Simulation summary

HSE06 hybrid DFT run on monoclinic NiS6F2 in C2/m (remark: not the ground state; doubtful: the k-points may have missed a band edge, or a crossing of bands) finished: calculated band gap Eg = 2.34 eV
PBEsol+D3(BJ) run on rhombohedral KBS2 (potassium metathioborate) in R-3c, (10-11)-oriented surface, 10.7 Å film finished: IP = 4.95 eV
HSE06 hybrid DFT run on Cu8Pd, (100)-cut slab, about 12 Å thick ({110} on the underlying cubic axes), with Au for the outermost Cu (remark: doubtful) finished: electron work function = 4.86 eV
HSE06 hybrid DFT run on tetragonal PtTl2Cl5Br in I4mm finished: lattice parameter along the a axis = 7.137 Å, c lattice constant = 10.11 Å, D_calc = 5.551 g/cm³, mean NN distance = 2.612 Å, smallest interatomic separation = 2.319 Å
r²SCAN+D3(BJ) run on InGaSe2 in P-6m2, Pb substituting for Ga (next to 1 In and 3 Se), 1 in 12 finished: calculated largest energy gap near the Fermi level = 0.324 eV, calculated energy gap between occupied and unoccupied states = 0.000 eV
r2SCAN meta-GGA run on monoclinic Sr2SbAsO6 in C2/m finished: V/N = 13.3 Å³/atom
LAK run on WC-type tantalum nitride finished: electronic DOS in a window of about ±0.4 eV centered on the Fermi energy = 0.031 states/eV per atom
r2SCAN meta-GGA run on WNi7 in P-6m2, neutral Ni vacancy (site 1 of 3), 24-atom cell finished: average outward relaxation of the first-neighbor shell around the defect = -0.016 Å, greatest distance moved by any host atom = 0.023 Å
HSE06 hybrid DFT run on rhombohedral PtNiO3 in R-3 (remark: not the ground state) finished: largest single-site spin moment (m_max) = 1.722 μ_B
r²SCAN+SOC run on tetragonal Rh2Ti2Y in I4/mmm, (100)-oriented surface, 4.2 Å film (remark: doubtful: it includes the strain energy of another functional's geometry) finished: surface energy = 1.71 J m⁻²
MGGAC run on CuRuCaSi2, (100)-cut slab, about 8 Å thick, with Sr for the outermost Ca finished: electron work function = 3.59 eV
HSE06 hybrid DFT run on Li10N3Br in P-6m2, neutral Xe interstitial, 28-atom cell finished: calculated largest energy gap near the Fermi level = 2.361 eV, calculated energy gap between occupied and unoccupied states = 2.361 eV
DFT (PBEsol) run on orthorhombic ordered TiGe0.5Si1.5 in Pmm2 finished: formation energy from the elements = -0.46 eV atom⁻¹
DFT (PBEsol) run on ordered InTe0.5S0.5, neutral vacancy on the Te sublattice in a sheet, 36-atom cell finished: calculated largest energy gap near the Fermi level = 0.903 eV, calculated energy gap between occupied and unoccupied states = 0.903 eV
r2SCAN meta-GGA run on tetragonal In2PdHf in P4/mmm, Ge dopant on an In site, 1 in 16 finished: energy of substitution = 0.38 eV
WC run on monoclinic CaO2 (calcium peroxide) in C2/c, (010)-oriented surface, 8.9 Å film finished: E_vac − E_CBM = 0.86 eV